* Ga5NiU [P4/mmm, No. 123]: PBEsol (remark: not the ground state) E_form -0.3 eV per atom
* Pd2PtCd2O8 [C2/m]: vdW-DF (remark: doubtful: it includes the strain energy of another functional's geometry) E_form -0.8 eV per atom
* TaWCu2Rh2 [Imm2]: WC (remark: doubtful: it includes the strain energy of another functional's geometry) E_form 0.0 eV per atom
* AlFeRuCr [F-43m, No. 216]: PBEsol E_form -0.2 eV per atom
* Co5Ni3Mn2 [Amm2]: SevenNet-l3i5 (machine-learned potential) E_form 0.0 eV per atom
* SrGa6 [P4/mmm]: HSE06 (remark: doubtful: it includes the strain energy of another functional's geometry) E_form -0.3 eV per atom
* Al3As2Sb [Immm, No. 71]: r²SCAN+SOC E_form -0.2 eV per atom
* RhFeTiGe [F-43m, No. 216]: WC E_form -0.6 eV per atom
* Au9CoAg2 [C2/m, No. 12]: mBEEF (remark: doubtful: it includes the strain energy of another functional's geometry) E_form 0.0 eV per atom
* RhCrTi2 [P4/mmm, No. 123]: PBEsol E_form -0.5 eV per atom
* La2MnCo3P4 [P-4m2]: r2SCAN E_form -0.9 eV per atom
* Li5PO5 [C2/m, No. 12]: r2SCAN E_form -2.2 eV per atom
* AuRh6Co [P4/mmm, No. 123]: r2SCAN (remark: not the ground state) E_form 0.1 eV per atom
* TaHf2ZrSi4 [Pmmm, No. 47]: r2SCAN E_form -0.4 eV per atom
* PdPtIr2 [P4/mmm, No. 123]: mBEEF E_form 0.2 eV per atom
* CoPd4Ni8 [C2/m]: MACE-MPA-0 (machine-learned potential) E_form 0.0 eV per atom